Calculated properties

[AM05] TiSiO4 (F-43m), I-4 before relaxation: ΔE relative to F-43m = 0.00 meV per atom